r2SCAN + a wind-force scattering model run on HfAl (Cmcm), exchange of a host Al atom with a neighboring Al vacancy, jump distance 3.25 Å, fractional displacement (1, 0, 0) (remark: this method missed its lab check; its sign is often wrong in transition metals) finished: electromigration wind-force coefficient K, Z*_wind × ρ, with j parallel to the jump vector (negative = force in the direction of electron flow) = 126 μΩ·cm
LAK ΔSCF on r2SCAN geometries run on amorphous In-Ga-Zn-O (In:Ga:Zn = 5:1:3), In atom (with a share of the trapped electrons; neighbours O at 2.13, 2.23, 2.29, 2.31 and 2.50 Å; nearest metal In at 2.98 Å; 1.99 Å from the defect) at an O vacancy (charge 0; the missing O was bonded to 2 In, 1 Ga and 1 Zn; nearest metals In at 1.6 Å, In at 2.0 Å, Zn at 2.5 Å, Ga at 2.8 Å and Zn at 3.6 Å) (remark: not checked against measurements; a learned potential made the glass) finished: ΔEB(In 3d) with respect to the pristine-film In average = -0.09 eV